Computed values

Calculations on BaO (P42/mnm) with DFT (r2SCAN) yield a wavenumber of the lowest-lying optical phonon at the Brillouin zone centre (negative if imaginary) of 28.55 1/cm. With rVV10, we obtain for Sn2S3Te (P-3m1) (-0.5% biaxial strain in the (0001) plane) a wavenumber of the lowest-lying optical phonon at the Brillouin zone centre (negative if imaginary) of 54.38 1/cm. Calculations on Co2Si (Fm-3m) (on the lattice of Ir2Si) with MACE-MPA-0 (machine-learned potential) yield a wavenumber of the lowest-lying optical phonon at the Brillouin zone centre (negative if imaginary) of 142.3 1/cm. Calculations on NbZn2 (I4/mmm) with DFT (r2SCAN) yield a wavenumber of the lowest-lying optical phonon at the Brillouin zone centre (negative if imaginary) of 155.9 1/cm. Calculations on ZrTiTe4 (P2/m) (-2% uniaxial strain along [001]) with HSE06+D3(BJ) yield a wavenumber of the lowest-lying optical phonon at the Brillouin zone centre (negative if imaginary) of 74.81 1/cm. Calculations on GaAlP2 (R-3m) (+3% biaxial strain in the (0001) plane) with GFN1-xTB (tight binding) yield a wavenumber of the lowest-lying optical phonon at the Brillouin zone centre (negative if imaginary) of 48.95 1/cm. With rVV10, we obtain for YbOCl (R-3m) (at 6 GPa) a wavenumber of the lowest-lying optical phonon at the Brillouin zone centre (negative if imaginary) of 78.58 1/cm. With DFT (PBEsol), we obtain for BiSbO3 (Pna21) (+3% uniaxial strain along [100], other dimensions held) a wavenumber of the lowest-lying optical phonon at the Brillouin zone centre (negative if imaginary) of 32.09 1/cm, a mean electronic dielectric constant ε∞ of 5.588 and a long-wavelength refractive index n∞ averaged over polarisation directions of 2.364. Calculations on In3Ga (Pm-3m) (on the lattice of Mg3Ga) with PET-OMAD-S (machine-learned potential) yield a wavenumber of the lowest-lying optical phonon at the Brillouin zone centre (negative if imaginary) of 69.28 1/cm. With HISS+SOC, we obtain for K2GaInO4 (P2/m) a wavenumber of the lowest-lying optical phonon at the Brillouin zone centre (negative if imaginary) of 111.0 1/cm. With rev-vdW-DF2, we obtain for HfPdGe2 (P4/mmm) a wavenumber of the lowest-lying optical phonon at the Brillouin zone centre (negative if imaginary) of 63.85 1/cm. Calculations on InGaSe2I2 (Cm) with DFT (LDA) yield a wavenumber of the lowest-lying optical phonon at the Brillouin zone centre (negative if imaginary) of 25.91 1/cm. With PET-MAD-S 1.6 (machine-learned potential), we obtain for Ge7Si3 (Imm2) a wavenumber of the lowest-lying optical phonon at the Brillouin zone centre (negative if imaginary) of 64.45 1/cm. Calculations on Cs2LiInCl6 (P-3m1) (+0.75% uniaxial strain along [1-100]) with hybrid DFT (HSE06) yield a wavenumber of the lowest-lying optical phonon at the Brillouin zone centre (negative if imaginary) of 29.20 1/cm. With DFT (r2SCAN), we obtain for Li2Nb2Se3S (P3m1) (-1.5% uniaxial strain along [11-20]) a wavenumber of the lowest-lying optical phonon at the Brillouin zone centre (negative if imaginary) of 47.68 1/cm. With DFT (PBEsol), we obtain for Y2S2Se (Immm) (+6.75% shear strain between [010] and [100]) a wavenumber of the lowest-lying optical phonon at the Brillouin zone centre (negative if imaginary) of 57.58 1/cm. Calculations on HfV3C2N2 (P3m1) with DFT (PBEsol) yield a wavenumber of the lowest-lying optical phonon at the Brillouin zone centre (negative if imaginary) of 109.2 1/cm, a basal-plane resistivity due to electron-phonon scattering at 300 K of 68.67 μΩ·cm, a c-axis electron-phonon resistivity at 300 K of 59.47 μΩ·cm, a λ of 0.747 and an electronic MFP λe (T = 300 K) of 1.827 nm. Calculations on TaO (R-3m) (at 8 GPa) with DFT (PBEsol) yield a wavenumber of the lowest-lying optical phonon at the Brillouin zone centre (negative if imaginary) of 205.9 1/cm. With DFT (PBEsol), we obtain for CrAg5 (Cmmm) a wavenumber of the lowest-lying optical phonon at the Brillouin zone centre (negative if imaginary) of 100.8 1/cm. Calculations on SrI2 (R-3m) with optB88-vdW yield a wavenumber of the lowest-lying optical phonon at the Brillouin zone centre (negative if imaginary) of 71.95 1/cm. Calculations on CsVSe3 (C2221) with DFT (r2SCAN) yield a wavenumber of the lowest-lying optical phonon at the Brillouin zone centre (negative if imaginary) of 33.58 1/cm. Calculations on Hf2ZrSSe5 (Cm) (-2% biaxial strain in the (001) plane) with HSE06+D3 yield a wavenumber of the lowest-lying optical phonon at the Brillouin zone centre (negative if imaginary) of 58.55 1/cm. With EAM (force field), we obtain for TaAu (P4/mmm) (remark: doubtful: it relaxed to a cell whose proportions differ from the given one's by over 8%) a wavenumber of the lowest-lying optical phonon at the Brillouin zone centre (negative if imaginary) of 56.47 1/cm. With MACE-MPA-0 (machine-learned potential), we obtain for rock-salt ScSe (Fm-3m) (+2% biaxial strain in the (001) plane, other dimensions held) a wavenumber of the lowest-lying optical phonon at the Brillouin zone centre (negative if imaginary) of 163.7 1/cm.